DFT results

crystal; case; theory; remark; result
a-HfO2 with a surface OH coverage of 6.7 per nm²; "H2O adsorbed on a full inhibitor layer of trimethoxy(phenyl)silane (bound by SiPh(OMe)3 + H* → SiC8H11O2* + CH4O; 2.5 per nm²), 1.19 nm² periodic slab model"; optB88-vdW//r2SCAN+rVV10; "r2SCAN+rVV10 missed its lab check on layers' densities and losses; one patch of a glass that a learned potential made"; adsorption energy for molecular (undissociated) adsorption, negative if favourable -0.64 eV
TiN(111), with a full layer of O in the places of the next N, and H on one O in three, carrying the product of O-H* + Mo(MeCp)(CO)2(NO) → O-Mo(CO)2(NO)* + MeCpH; H2 adsorbed, 0.93 nm² periodic slab model; r2SCAN+rVV10; -; "nearest molecule-to-surface H-H distance 2.13 Å; Bader charge of the adsorbate 0.01 e"
a-SiO2 with a surface OH coverage of 4.1 per nm²; "reaction O-H* + Ta(NtBu)(NMe2)3 → O-Ta(NHtBu)(NMe2)3* (Ta(NtBu)(NMe2)3 = (tert-butylimido)tris(dimethylamido)tantalum) at a full inhibitor layer of (dimethylamino)trimethylsilane (bound by SiMe3(NMe2) + H* → SiC3H9* + C2H7N; 2.8 per nm²), less one molecule per cell,, 1.45 nm² slab cell, gas phase at 10 Pa"; transition-state theory on r2SCAN+rVV10; "not checked against measurements; one patch of a glass that a learned potential made; the slab has a lower form; with estimated vibrations"; log10 of the prefactor of the reaction from the adsorbed state in s⁻¹ at 250 °C 12.2
clean W(110) surface; "HfCl4 adsorbed on a full inhibitor layer of phenylphosphonic acid (bound by PhPO3H2 → PC6H6O3* + ½ H2; 2.0 per nm²), 1.48 nm² periodic slab model"; rev-vdW-DF2//r2SCAN+rVV10; not checked against measurements; adsorption energy for molecular (undissociated) adsorption, negative if favourable -1.14 eV
clean Cu(110) surface; MoCl5 adsorbed, 1.08 nm² periodic slab model; transition-state theory on optB88-vdW//r2SCAN+rVV10; not checked against measurements; "molecular desorption activation energy from the local Arrhenius slope at 250 °C 3.76 eV; log10 of the molecular desorption rate constant in s⁻¹ at 150 °C -26.7; log10 of the molecular desorption rate constant in s⁻¹ at 250 °C -18.1; log10 of the molecular desorption rate constant in s⁻¹ at 350 °C -12.3; log10 of the molecular desorption rate constant in s⁻¹ at 450 °C -8.2"
clean Ru(0001) surface; "reaction Al(iBu)3 → Al(iBu)2* + iBu* (Al(iBu)3 = triisobutylaluminium) at a full inhibitor layer of butanethiol (bound by BuSH → C4H9S* + ½ H2; 5.7 per nm²), 1.57 nm² slab cell, gas phase at 10 Pa"; transition-state theory on rev-vdW-DF2//r2SCAN+rVV10; "not checked against measurements; a surface atom is drawn up, over an unknown barrier; from a constrained structure, not a true saddle; the top may be a constrained point on the way into the layer; with estimated vibrations"; log k (base 10, k in s⁻¹) for the surface reaction from the adsorbed state at 250 °C -56.8